{"formula": "rhombohedral Bi2Te3", "case": "Sn incorporated on the Te sublattice (Sn_Te), Wyckoff position 6c, coordinated by 3 Bi and 2 Te at 3.36 Å on average", "xc": "hybrid DFT (HSE06)", "nearest-neighbour Sn–Te distance, charge state +4 [Å]": 2.84, "off-center distance of the Sn dopant, charge state +4 [Å]": 1.92, "nearest-neighbour Sn–Te distance, charge state 0 [Å]": 2.98, "off-center distance of the Sn dopant, charge state 0 [Å]": 0.54, "nearest-neighbour Sn–Bi distance, charge state -1 [Å]": 3.07, "off-center distance of the Sn dopant, charge state -1 [Å]": 0.45}